formula  space group  case  observed  functional  remark  result
Fe2O(AsO4)  Pnma  -  -  r²SCAN+U  -  ΔH_f -1.6 eV/atom
NbV5C3  C2/m  -  -  r²SCAN  -  calculated bandgap 0.0 eV
FeCo5Pd2N2  I4/mmm  -  -  r²SCAN  -  net magnetization 1.2 μB per atom
Fe3Sn  Pm-3m  -  -  r²SCAN  -  D_calc 8.49 g/cm3; signed distance to the hull of all other phases (positive above) 92 meV atom⁻¹; cohesive energy of the solid 4.22 eV/atom; DOS at the Fermi level 0.39 per eV per atom
Ti9Mo3Al4  Pm-3m  -  -  r²SCAN  -  site magnetic moment (max.) 1.40 μB; saturation magnetisation μ_0M_s 0.00 T; abs((N_↑ − N_↓)/(N_↑ + N_↓)) at E_F 0.00 %; energy advantage of parallel spin alignment over the best alternative arrangement -23 meV per magnetic atom
SiB2CS2  R-3m  -  -  r²SCAN+rVV10  -  ΔH_f -0.4 eV/atom
Zr2Ge3  C2/c  -  -  r²SCAN  -  ΔH_f -0.7 eV/atom
HfRu2Te6  Pnnm  -  -  r²SCAN+rVV10  -  D_calc 8.45 g/cm3; signed distance to the hull of all other phases (positive above) 173 meV atom⁻¹; cohesive energy of the solid 4.33 eV/atom; DOS at the Fermi level 0.44 per eV per atom
zinc-blende CoO  F-43m  -  CoO (Fm-3m): density = 6.44 g/cm³ (single crystal, 298 K), cohesive energy = 937 kJ/mol (heats of formation)  r²SCAN  -  D_calc 5.46 g/cm3; signed distance to the hull of all other phases (positive above) 75 meV atom⁻¹; cohesive energy of the solid 4.90 eV/atom
BeNiHfS4  P3m1  -  -  r²SCAN+rVV10  -  volume 18 A^3/atom
Lu2Fe3Ru  P6_3/mmc  -  -  PBEsol  -  D_calc 11.49 g/cm3; DOS at the Fermi level 0.88 per eV per atom
CuNiFeKrS4  P2_1/c  -  -  r²SCAN+rVV10  -  volume 21 A^3/atom
TiGeMoS4  P321  -  -  r²SCAN+rVV10  -  D_calc 4.16 g/cm3; signed distance to the hull of all other phases (positive above) 94 meV atom⁻¹; cohesive energy of the solid 4.88 eV/atom; DOS at the Fermi level 0.17 per eV per atom
HfNbMn4  P63mc  -  -  PBEsol  the magnetic order is undecided  net magnetization 0.2 μB per atom
GeO2  C2/m  -  GeO2 (phase not stated): density = 4.228 g/cm³ (given as specific gravity), cohesive energy = 5.01 eV per atom (heats of formation)  r²SCAN  -  D_calc 4.70 g/cm3; signed distance to the hull of all other phases (positive above) 90 meV atom⁻¹; cohesive energy of the solid 4.91 eV/atom
LaTiSbS6  Cmc21  -  -  r²SCAN+rVV10  -  calculated minimum vertical gap between the valence and conduction bands 0.35 eV
BaHfAg4  Pmma  -  -  r²SCAN  -  ΔH_f -0.2 eV/atom
Y2RuO6  C2  -  -  r²SCAN  -  ΔH_f -2.6 eV/atom
TlSnF3  Cc  -  -  r²SCAN  -  ΔH_f -2.2 eV/atom
Nb5Al2C3  R-3m  -  -  r²SCAN  -  net magnetization 0.0 μB per atom
AlRuO3  P-1  -  -  r²SCAN  -  D_calc 6.09 g/cm3; signed distance to the hull of all other phases (positive above) 146 meV atom⁻¹; cohesive energy of the solid 5.73 eV/atom
NbSiO4  P2_1  -  -  r²SCAN  -  calculated bandgap 0.3 eV
ReFeNi2  Pmmn  -  -  r²SCAN  -  ΔH_f 0.1 eV/atom
SrGaO  P2_1/m  -  -  r²SCAN  -  volume 18 A^3/atom
TlAgHgTe2  Pnma  -  -  r²SCAN  -  ε_∞ (r2SCAN) 14.74
Lu2NiO5  P-1  -  -  r²SCAN+U  -  D_calc 8.39 g/cm3; signed distance to the hull of all other phases (positive above) 165 meV atom⁻¹
ZnBe2Si3N6  Pm  -  -  r²SCAN  -  ΔH_f -1.2 eV/atom
ZrFeSb  F-43m  j: 0.41, double counting: fixed, bands: r2scan, kelvin: 600  -  r²SCAN+DMFT at 600 K with J = 0.41 eV and a fixed double counting, paramagnetic  -  DMFT bandgap E_g in the PM phase 0.0 eV; largest screened local moment along one axis from paramagnetic DMFT 0.70 μB; maximum root-mean-square z component of the instantaneous local moment in DMFT 1.66 μB
BaMgTe2  Pnma  -  -  r²SCAN+rVV10  -  bulk modulus K 34 GPa
InAl2TiO6  R32  -  -  r²SCAN+U  -  ΔH_f -3.0 eV/atom
Ti2MnZnGa4  P4/mmm  -  -  PBEsol  -  bulk modulus K 122 GPa
ordered FrSr0.75Ca0.25Bi (108)  P4/nmm  -  -  r²SCAN+rVV10  -  E_surf 0.4 J/m^2